Computed values

monoclinic HfO₂ (space group P2₁/c, no. 14), defect pair of a Li interstitial and substitutional Sn on the Hf site, N↑ − N↓ equivalent to 0 μB at q = +1 and 1 μB at q = 0 | DD-r²SCAN (remark: one charge is never the lowest (negative U); the host also self-traps holes; such values missed their lab check) | vertical emission energy for recombination of a valence band hole with the defect in charge state 0: 3.62 eV
wurtzite GaN (space group P63mc), F on N's site next to S on N's site, net spin 1 μB at charge +2 and 0 μB at charge +1 | HSE06 (remark: one charge is never the lowest (negative U); the pair isn't bound at some charges; such energies were too low in their lab check) | vertical optical emission energy, conduction band to defect, charge +2 before capture: 0.56 eV | E_abs for electron photoemission to the conduction band from q = +1 (vertical): 2.67 eV | vertical emission energy for recombination of a valence band hole with the defect in charge state +1: 0.55 eV | E_abs for hole photoemission to the valence band from q = +2 (vertical): 2.65 eV
cubic In₂O₃, defect pair of an O vacancy and substitutional N on the O site, total magnetic moment 1 μB for q = +2 and 0 μB for q = +1, metastable configuration at q = +1 | HISS (remark: one charge is never the lowest (negative U); such values missed their lab check) | vertical optical emission energy, conduction band to defect, charge +2 before capture: 0.52 eV | E_abs for electron photoemission to the conduction band from q = +1 (vertical): 2.87 eV
ordered Hf₀.₅Zr₀.₅O₂ (space group Pc, no. 7), substitutional C on the O site, O site, 2 Hf + 2 Zr neighbours at a mean 2.19 Å, net moment 0 μB at charge +2 and 1 μB at charge +1, metastable form at charge +2 | HSE06 (remark: one charge is never the lowest (negative U); such energies were too low in their lab check) | vertical optical emission energy, conduction band to defect, charge +2 before capture: 1.49 eV | E_abs for electron photoemission to the conduction band from q = +1 (vertical): 4.21 eV